Calculated properties

| Crystal | System | Functional | Remark | Passivation energy relative to molecular H₂ and F₂, E_F at GaN mid-gap, negative when exothermic [eV] | Passivation reaction energy (negative if exothermic) from HF (Fermi level at mid-gap of GaN) [eV] |
|---|---|---|---|---|---|
| N vacancy with added H and F near the interface of Al2O3 on GaN(0001) | depth 1.5 Å in the GaN, Ga-polar (0001) face against Al₂O₃, interface 1 | HSE06 hybrid DFT | one site in one model; the defect moves or rebonds away from this site; includes a wider rearrangement of the stack; its depth differs with its charge; not checked against measurements | -3.21 | -0.31 |